DFT results

Q: What does HSE06 hybrid DFT give for a (112̄0)-oriented film of RbBS₂ (roughly 8 Å in thickness, outermost Rb sites occupied by Na)?
A: The valence band maximum below the vacuum level is 5.71 eV.

Task: estimate the DFT (PBEsol) result for the (110) face of CoB in Pnma, orthorhombic (3.9 Å thin film).
Answer: workfunction 5.32 eV

Q: What does DFT (PBEsol) give for B2 WMo in Pm-3m?
A: The DOS within ~0.4 eV of EF is 0.551 states/eV per atom.

Q: What does HSE06 hybrid DFT give for TaFeCo4 in F-43m?
A: The DOS within ~0.4 eV of EF is 0.375 states/eV per atom, the spin polarization near EF is 0.53 % and the maximum local spin moment is 3.355 Bohr magnetons.

Task: estimate the r2SCAN meta-GGA result for the Mg_Mn defect in L21 Co₂MnGa (1 in every 8 substituted).
Answer: DOS within ~0.4 eV of EF 0.840 states/eV per atom, spin polarization near EF 0.26 %, total spin magnetic moment of the cell 32.07 Bohr magnetons and maximum local spin moment 3.076 Bohr magnetons

Q: What does vdW-DF2 give for Ru₅Ir₆Co in Immm, orthorhombic (remark: doubtful: it includes the strain energy of another functional's geometry)?
A: The formation energy from the elements is 0.12 eV per atom.

Task: estimate the r2SCAN+D4 result for an ultrathin sheet of ordered AgBr₀.₅Cl₁.₅ in Pm, monoclinic (3-layer).
Answer: cleaving energy 0.24 J m⁻²

Q: What does DFT (PBEsol) give for the O_N defect in epsilon-Ti₂N (1 in every 8 substituted)?
A: The substitutional energy is -1.39 eV.

Task: estimate the r2SCAN meta-GGA result for CaLa₂RuO₆ in P2₁/c, monoclinic.
Answer: maximum local spin moment 1.308 Bohr magnetons

Task: estimate the r2SCAN meta-GGA result for the (001) surface of Au3CuGa2 in Pmmn (10.8 Å film).
Answer: mean NN distance 2.585 Å, slab thickness between the outermost nuclei 9.247 Å and minimum atomic pair distance r_min 2.542 Å

Q: What does DFT (PBEsol) give for the (110) surface of TiCu8 in I4/mmm (10.9 Å film)?
A: The DOS within ~0.2 eV of EF is 0.744 states/eV per atom.

Task: estimate the r2SCAN meta-GGA result for a neutral O interstitial in W2TiMoTe8 in P-6m2 (36-atom cell, from the pure elements) (remark: doubtful: it includes the strain energy of another functional's geometry).
Answer: formation energy E_f -1.09 eV

Task: estimate the PET-OMAD-S+D3(BJ) (machine-learned potential) result for ordered MoS₀.₅SeTe₀.₅ in Cm, monoclinic.
Answer: bulk modulus B 69 GPa

Task: estimate the BEEF-vdW result for Ir₂Co₈NiPt in C2, monoclinic.
Answer: net magnetic moment μ 1.26 Bohr magnetons per atom

Task: estimate the r2SCAN meta-GGA result for a (110)-oriented film of MgHfZrAg (roughly 9 Å in thickness, outermost Ag sites occupied by Li).
Answer: workfunction 3.77 eV

Q: What does DFT (PBEsol) give for a (001)-oriented film of CrRh₂ (~11 Å thick)?
A: The DOS within ~0.2 eV of EF is 1.168 states/eV per atom, the spin polarization near EF is 39.36 % and the maximum local spin moment is 2.679 Bohr magnetons.